Calculated properties

According to r2SCAN, a dilute Te impurity in L12 Mn3Ge (remark: it replaces Ge; with a chemical potential of -0.48 eV for the replaced atom) has an enthalpy of dissolution of the solute from its elemental form of 0.40 eV.
According to r2SCAN+rVV10, a dilute Sr solute in InBi in P4/nmm (remark: it replaces Bi; with a chemical potential of -0.05 eV for the replaced atom) has an enthalpy of dissolution of the solute from its elemental form of -1.43 eV.